Simulation summary

formula  symmetry  method  remark  result
AgZnVO$_{4}$  I$\bar{4}$  DFT (LDA)  -  lowest optical phonon at the zone centre (negative if imaginary) 67.20 cm⁻¹
CdHgZnTe$_{3}$  Pmm2  DFT-PBEsol  without LO-TO splitting  top optical phonon 182 cm-1
Ga$_{2}$SiSe  I$\bar{4}$2d  DFT (LDA)  -  energy of formation -0.2 eV/atom
KNa2Sb  R3m  DFT-r2SCAN  doubtful  hole mass (harmonic mean over directions) 0.562 m_e
K$_{2}$PbBr$_{4}$  C2/m  DFT-HSE06  -  lowest optical phonon at the zone centre (negative if imaginary) 39.88 cm⁻¹
KTiF$_{2}$BrCl  I4/mmm  DFT (LDA)  -  net moment 0.2 μB/atom
WMoPt2  P4/mmm  OFR2  -  calculated band gap 0.0 eV
In2Sn  C2/m  DFT-r2SCAN  -  volume 27 Å³/atom
InGaAl3N5  Imm2  TASK  doubtful  hole mass (harmonic mean over directions) 0.683 m_e
CuIn$_{4}$AlSe$_{8}$  P$\bar{4}$2m  PET-OMAD-S (machine-learned potential)  -  energy of formation -0.5 eV/atom
sodium zinc antimonide  P$\bar{6}$m2  DFT-r2SCAN  -  mean electron mass 0.37 m_e
ordered SrZn$_{0.5}$Cd$_{0.5}$OSe  Cm  BEEF-vdW  -  mean electron mass 0.23 m_e
MnFe$_{2}$Ni$_{3}$  P4/mmm  DFT-PBEsol  -  density of states within about 0.2 eV of the Fermi level 1.015 states/eV per atom; spin polarisation near the Fermi level -64.61 %; largest spin moment on one atom 3.338 μB
CaZnGa2Al  I-4m2  HISS  -  density of states within about 0.2 eV of the Fermi level 0.162 states/eV per atom; shear modulus (Hill average) 57.12 GPa; Young's modulus (Hill average) 133.2 GPa; elastic constant C11 138.8 GPa; elastic constant C12 23.70 GPa; elastic constant C13 26.05 GPa
ordered Bi$_{2}$AsSe$_{1.5}$S$_{0.5}$  Cm  MACE-MPA-0 (machine-learned potential)  without LO-TO splitting  top optical phonon 249 cm-1
AlB3P2As2  P3m1  DFT-PBEsol  -  lowest optical phonon at the zone centre (negative if imaginary) 63.49 cm⁻¹